Calculated properties

compound  space group  system  functional  remark  result
amorphous-phase InGaZnO4  -  O atom (bonded to 1 In, 2 Ga and 1 Zn; 2.66 Å from the defect) at an O vacancy holding one H (charge -1; as H on metal; the missing O was bonded to 2 In and 1 Zn; nearest metals In at 1.8 Å, In at 1.9 Å, Zn at 2.2 Å, Ga at 2.8 Å and Ga at 3.0 Å)  r²SCAN  not checked against measurements; a learned potential made the glass; the structure isn't a minimum in HSE06; it may ionize in a larger cell; metals trap two of the electrons, and in HSE06 such forms are almost never as stable as charge +1; without the cell's charged background, about 0.2 eV higher per unit of positive charge; with the core hole its sign may differ  initial-state O 1s binding-energy shift (relative to its element's mean in the defect-free film) 0.25 eV; initial-state O 1s binding-energy shift (relative to the same atom without the defect) -0.30 eV
amorphous oxide of Ga and Zn in the atomic ratio 2:1  -  Ga atom (with a share of the trapped electrons; neighbours O at 1.83, 1.86 and 1.91 Å; nearest metal Ga at 2.63 Å; 1.59 Å from the defect) at an O vacancy (charge 0; the missing O was bonded to 3 Ga; nearest metals Ga at 1.4 Å, Ga at 1.6 Å, Ga at 2.0 Å, Zn at 3.4 Å and Ga at 3.5 Å)  r²SCAN  not checked against measurements; a learned potential made the glass; with the core hole its sign may differ  initial-state Ga 1s binding-energy shift (relative to its element's mean in the defect-free film) -0.04 eV; initial-state Ga 1s binding-energy shift (relative to the same atom without the defect) 0.35 eV
3C-SiC  -  B_Si, total magnetic moment 1 μB for q = 0 and 0 μB for q = -1  HSE06  such energies were too low in their lab check  vertical emission energy if radiative (electron capture at charge 0) 0.64 eV; vertical photoionization energy (hole release from charge 0) 1.59 eV
Al2O3 on Si(001)  -  Si atom (bonded to 1 F at 1.60 Å, 1 O at 1.65 Å and 2 Si at 2.31 to 2.33 Å; bonded to the added F; 0.8 Å into the Si from the interface) at a Si dangling bond (backed by two Si and one O) with added F (charge 0; 0.2 Å into the Si from the interface) in a stack  HSE06 ΔSCF  atoms' shifts narrowly missed their lab check; one small model of the interface; the frozen core made Si's shifts 12% too large in test molecules  core-level Si 2p binding-energy shift (relative to the same atom without the defect) 1.00 eV
Ta(CH3)Cl2F2 + HF → TaCl2F3 + CH4 (gas-phase protonolysis)  -  -  PBE0-D3(BJ)//ωB97X-D3(BJ)  the same calculation in ωB97M-V missed its lab check on transition metals' reaction enthalpies  reaction enthalpy at 298 K -155.6 kJ/mol
tetragonal SnZn2O4  P4_122  Ba_Zn, 4c site, 4-fold coordinated by oxygen, average site–O distance 1.99 Å  HSE06  -  distance from the Ba atom to its nearest neighbour, O (charge +2) 2.36 Å; displacement of the Ba atom from the lattice site (charge +2) 0.15 Å; distance from the Ba atom to its nearest neighbour, O (charge +1) 2.32 Å; displacement of the Ba atom from the lattice site (charge +1) 0.12 Å; distance from the Ba atom to its nearest neighbour, O (charge 0) 2.33 Å; displacement of the Ba atom from the lattice site (charge 0) 0.07 Å
vacuum-separated ZrO2 (100) slab containing 6 cation planes and constructed from the antipolar orthorhombic structure (space group Pbca)  -  indices for (a, b, c) = (10.1, 5.3, 5.1) Å, 2 HCl(ads) per 27 Å² on each side  PBEsol on r²SCAN+rVV10 geometries  not checked against measurements; the bare film is only metastable  energy change from the bare film (per HCl taken up, negative if favorable) -1.680 eV
amorphous oxide of In and Zn in the atomic ratio 5:1  -  O atom (bonded to 4 In; 2.64 Å from the defect) at interstitial H (charge -1; as H on metal; nearest metals In at 1.8 Å, In at 2.3 Å, In at 2.5 Å, In at 3.1 Å and In at 3.1 Å)  HSE06 on r²SCAN geometries  such values missed their lab check; a learned potential made the glass; usually not the lowest form at this charge; includes a lasting rearrangement of the glass; the sign means little, as η is near 1  quadrupole coupling C_Q of ¹⁷O 1.31 MHz